Calculated properties

Co5Si (120) (Pmmn) | DFT (r2SCAN) | E_surf: 2.21 J/m²
La4ZnO4TeSe2 (001) (I-4m2) | DFT (r2SCAN) | E_surf: 0.72 J/m²
TaW3N6 (P63/mcm), (20-23) surface | DFT (r2SCAN) | E_surf: 2.39 J/m²
Hf5GaGe3 (10-10) (P6_3/mcm), different surface termination | DFT (r2SCAN) | E_surf: 1.81 J/m²
MgHf2O5 (100) (Cmcm) | DFT (r2SCAN) | E_surf: 1.13 J/m²
Ca2MnSnO6 (001) (P2_1/c) | r2SCAN+U | E_surf: 1.41 J/m²
Mn2NbGa (110) (Cmcm) | DFT (r2SCAN) | E_surf: 1.58 J/m²
TiReB3 (101) (Cmcm) | DFT (PBEsol) | E_surf: 2.75 J/m²
Al5C3N (20-21) (P6_3mc) | DFT (r2SCAN) (remark: may be polar) | E_surf: 1.87 J/m²
W3TeSe5 (023) (Cmc2_1) | r2SCAN+rVV10 (remark: may be polar) | E_surf: 1.08 J/m²
Rh3BO6 (121) (Pnma) | DFT (r2SCAN) | E_surf: 1.55 J/m²
PbLu2Se4 (001) (Pnma) | r2SCAN+rVV10 | E_surf: 0.68 J/m²
Sc2GaTe (10-11) (P6_3/mmc) | DFT (r2SCAN) | E_surf: 1.03 J/m²
CoSc2SbI2 (0001) (P3m1), nonmagnetic calculation | r2SCAN+rVV10 | E_surf: 0.12 J/m²
InHf4N3 (10-11) (P6_3/mmc) | DFT (r2SCAN) | E_surf: 1.98 J/m²
Na15MgRh8F48 (10-10) (P312) | DFT (r2SCAN) | E_surf: 0.31 J/m²